Calculated properties

## Sb₂Te₃, struck Sb lattice atom, tetradymite, 6 × Te coordination, 140-atom box at 0 K, r2SCAN+rVV10 equilibrium lattice, recoil about 3° off [000-1] and 49° off a bond, impact parameter 2.3 Å to the Sb atom 4.0 Å downstream, one 5.76 eV trajectory
HSE06 on r2SCAN geometries results
remark: not checked against measurements
potential energy over the perfect crystal's (at the trajectory's highest frame): 4.49 eV

## BN in F-43m, recoiling N atom, bonded to 4 B, 184-atom cell at 0 K, kicked about 3° off [-1-1-1], 3° from pointing at a bonded neighbour, on a line that passes 0.1 Å from the B atom 1.6 Å ahead, one trajectory after a recoil of 97.2 eV
HSE06 on r2SCAN geometries results
remark: not checked against measurements
potential energy over the perfect crystal's (at the trajectory's highest frame): 68.42 eV

## HfO₂, struck O lattice atom, monoclinic baddeleyite structure with a < b < c and β = 99°, knocked-on atom with 3 bonded Hf neighbours, 192-atom cell, 0 K, initial velocity along [0.56 1 0.7], 55° from aiming at a bonded neighbour, path missing the O atom 2.7 Å ahead by 0.8 Å, single trajectory after a 35.7 eV recoil
HSE06 on r2SCAN geometries results
remark: not checked against measurements
potential energy over the perfect crystal's (at the trajectory's highest frame): 25.19 eV

## MoS₂, struck S lattice atom, 2H, 3-fold Mo-coordinated PKA, 150 atoms, T = 0 K, r2SCAN+rVV10 lattice constants, PKA direction [-1 0.24 0.76 0.03] at 38° to a bond, impact parameter 0.9 Å on the S atom 3.0 Å ahead, one run, E_PKA = 18.8 eV
RPBE on r2SCAN geometries results
remark: not checked against measurements
potential energy over the perfect crystal's (at the trajectory's highest frame): 14.19 eV

## GaSb in F-43m, no. 216, struck Sb lattice atom, primary knock-on atom with 4 bonds to Ga, given 13.1 eV of kinetic energy along [1 0.08 0.09], 55° from head-on with a bonded neighbor, aimed 1.6 Å wide of the Ga atom 4.8 Å ahead, one 144-atom simulation at 0 K
r2SCAN molecular dynamics results
potential energy over the perfect crystal's (at 76.78 fs): 7.49 eV
potential energy over the perfect crystal's (at 116.12 fs): 9.11 eV
potential energy over the perfect crystal's (at 176.12 fs): 10.25 eV
potential energy over the perfect crystal's (at 258.62 fs): 10.24 eV
potential energy over the perfect crystal's (at 386.12 fs): 9.27 eV
potential energy over the perfect crystal's (at 573.62 fs): 8.44 eV

## InGaZnO₄, struck O lattice atom, layered, Ga/Zn-ordered structure, axes b < a < c, bonded to 3 In and 1 Zn, 182-atom cell at 0 K, kicked about 3° off [001], 60° from pointing at a bonded neighbour, on a line that passes 1.7 Å from the Zn atom 4.1 Å ahead, one trajectory after a recoil of 14.3 eV
r2SCAN molecular dynamics results
remark: may be off, as a trajectory didn't conserve energy well
potential energy over the perfect crystal's (at 314.17 fs): 8.47 eV
potential energy over the perfect crystal's (at 467.92 fs): 8.10 eV

## InGaAs₂, struck Ga lattice atom, ZB with CuAu ordering, 4 As nearest neighbours, 144-atom cell, 0 K, PKA direction ~3° off [001], 55° off the nearest-neighbour bond, straight-line miss distance 1.9 Å at the As atom 4.6 Å ahead, single run at 14.3 eV
RPBE on r2SCAN geometries results
remark: not checked against measurements
potential energy over the perfect crystal's (at the trajectory's highest frame): 10.11 eV

## InP in F-43m, no. 216, struck P lattice atom, PKA bonded to 4 In, 144-atom supercell, T = 0 K, recoil about 3° off [-1-1-1] and 3° from the direction to a bonded neighbor, impact parameter 0.1 Å with the In atom 2.5 Å ahead, single trajectory at a PKA energy of 17.2 eV
HSE06 on r2SCAN geometries results
remark: not checked against measurements; may be off, as a trajectory didn't conserve energy well
potential energy over the perfect crystal's (at the trajectory's highest frame): 15.13 eV

## WS2, recoiling S atom, 2H polytype, bonded to 3 W, 150-atom cell at 0 K, at r2SCAN+rVV10's lattice, kicked along [-0.11 -0.89 1 -0.55], 104° from pointing at a bonded neighbour, on a line that passes 1.1 Å from the S atom 4.7 Å ahead, one trajectory after a recoil of 15.7 eV
r2SCAN molecular dynamics results
potential energy over the perfect crystal's (at 442.03 fs): 10.47 eV

## WSe₂, struck Se lattice atom, 2H, 3-fold W-coordinated PKA, 150 atoms, T = 0 K, r2SCAN+rVV10 lattice constants, PKA direction [-0.11 -0.89 1 -0.55] at 104° to a bond, impact parameter 1.2 Å on the Se atom 4.9 Å ahead, one run, E_PKA = 11.9 eV
PBEsol on r2SCAN geometries results
remark: not checked against measurements; may be off, as a trajectory didn't conserve energy well
potential energy over the perfect crystal's (at the trajectory's highest frame): 9.38 eV

## GaN in P6₃mc, no. 186, struck Ga lattice atom, wurtzite phase, 74 eV PKA bonded to 4 N, 192 atoms, T = 0 K, launched ~3° off [11-20] and 33° off the vector to a bonded neighbor, aimed to miss the Ga atom 3.2 Å ahead by 0.2 Å, one MD run
r2SCAN molecular dynamics results
remark: the pseudopotentials are a few % off in the closest collision
potential energy over the perfect crystal's (at 5.51 fs): 7.09 eV
potential energy over the perfect crystal's (at 7.94 fs): 10.46 eV
potential energy over the perfect crystal's (at 11.37 fs): 14.47 eV
potential energy over the perfect crystal's (at 17.04 fs): 35.25 eV
potential energy over the perfect crystal's (at 25.77 fs): 26.12 eV
potential energy over the perfect crystal's (at 38.92 fs): 40.61 eV

## Si₂N₂O, struck Si lattice atom, sinoite, axes c < b < a, struck atom with 3 N and 1 O bonds, 200-atom supercell at 0 K, kick tilted about 3° from [001], 12° from aiming at a bonded neighbour, straight-line impact parameter 0.2 Å relative to the Si atom 4.8 Å ahead, single MD run after a 22.6 eV kick
r2SCAN molecular dynamics results
potential energy over the perfect crystal's (at 37 fs): 15.43 eV
potential energy over the perfect crystal's (at 56.86 fs): 15.84 eV
potential energy over the perfect crystal's (at 84.09 fs): 15.67 eV
potential energy over the perfect crystal's (at 122.68 fs): 13.79 eV
potential energy over the perfect crystal's (at 185.84 fs): 13.27 eV